First-principles data

At the r2SCAN level, quaternary Heusler SnRhCoMn shows a mean formation energy of a set of vacancies of 1.01 eV.

At the r²SCAN+rVV10 level, Ti2ReOs (Fm-3m) shows a cell volume per atom of 14.7 Å³ per atom.

According to r2SCAN, Pd₅Rh₆ (P-1, #2) (remark: the magnetic order is undecided) has a net spin moment of 0.26 μ_B/atom.

At the r²SCANh level, Al₁₆Mg₈Ge₈PN₃₁ (Cm, #8) shows a net spin moment of 0.00 μ_B/atom.

According to HSE06, NbCr₇Cs₂₄O₂₈ (P1, #1) has a computed E_gap of 2.71 eV.

At the r2SCAN level, the (010) facet of LaBaSi₂ (Cmcm, #63) shows a N₂ adsorption energy ΔE_ads in the molecular state from r2SCAN of -1.03 eV.

At the r2SCAN level, Al₈SbP₇ (F-43m, #216) shows a net spin moment of 0.00 μ_B/atom.

According to r2SCAN, Ni₇Ca₂P₄ (Pmn2₁, #31) has a D_calc of 5.94 g/cm³, a ΔE vs. competing phases of -18 meV atom⁻¹, a cohesive energy per atom of 4.65 eV atom⁻¹ and an electronic DOS g(EF) of 0.56 per eV per atom.